orthorhombic Na2ZnCl4 (Cmmm) by BEEF-vdW → ΔE_f -1.64 eV per atom
A15 Cr3Ge by PET-OMAD-S (machine-learned potential) (remark: without LO-TO splitting) → top zone-centre optical mode 326 cm-1